{"formula": "Mg2Hf2Pt4SbAs3", "sg": "C2", "case": "-2.4% biaxial strain in the (001) plane, other dimensions held", "xc": "r²SCAN", "strain energy [meV/atom]": 21.84, "average in-plane stress (tensile positive) [GPa]": -7.882}
{"formula": "Fe₅Ir", "sg": "#38", "case": "+0.75% shear strain between [100] and [001]", "xc": "SevenNet-0 (machine-learned potential)", "remark": "doubtful: it relaxed to a cell whose proportions differ from the given one's by over 8%", "strain energy [meV/atom]": 0.076, "shearing stress [GPa]": 0.267}
{"formula": "UCo₅Si₃", "sg": "#123", "case": "+0.75% biaxial strain in the (001) plane", "xc": "MACE-MPA-0 (machine-learned potential)", "strain energy [meV/atom]": 0.690, "average in-plane stress (tensile positive) [GPa]": 1.159}
{"formula": "SiGe₄C₃", "sg": "#121", "case": "+4.5% biaxial strain in the (100) plane, other dimensions held", "xc": "rSCAN", "strain energy [meV/atom]": 55.28, "average in-plane stress (tensile positive) [GPa]": 13.08}